DFT results

With r2SCAN+SOC, we obtain for neutral V_Zn (5-fold site) in AgGa₄La₂Zn₃ (space group P4̄m2) (30 atoms per supercell) an electronic DOS in a window of about ±0.4 eV centered on the Fermi energy of 0.425 states/eV per atom. Calculations on Se substituting for S (next to 4 Mg) in Mg2HgZnS4 (space group R3m) (6.25% Se) with HISS (remark: doubtful: differences from other cells or methods may come from unequal k-meshes, smearings or other settings) yield a computed largest energy gap near the Fermi level of 2.558 eV and a computed occupied-unoccupied gap of 2.558 eV. With rev-vdW-DF2, we obtain for neutral Hᵢ in Cl₆Ge₂Mn (space group C2/m) (27 atoms per supercell) a net μ_spin per cell of 14 μ_B and a maximum atom-resolved spin moment of 4.393 μ_B. With DFT-r2SCAN, we obtain for CdRaSb₂Sr (space group Cmc2₁) a length of lattice vector a of 4.892 Å, a length of lattice vector b of 19.16 Å and a lattice parameter c of 7.875 Å. Calculations on the AlAu(010) surface (space group Pnma) (film 8.8 angstroms in thickness) with r2SCAN+SOC yield a work function of 4.3 eV. Measurements on Al (Fm-3m) find a mean surface energy of 0.98 J/m² (solid-vapor surface). With rSCAN, we obtain for the Al(001) surface (film 8.0 angstroms in thickness) (remark: doubtful: it includes the strain energy of another functional's geometry) a surface energy of 1.0 J/m². Calculations on neutral Ga_As in AsGa₄P₂Sb (space group Pm) (32-atom supercell, elemental reference states) with DFT-PBEsol (remark: doubtful) yield a formation energy E_f of 1.4 eV. With rMS-RPBEl, we obtain for the Hf₄RhZr(110) surface (space group P4/mmm) (film 4.5 angstroms in thickness) a computed energy gap of 0.0 eV.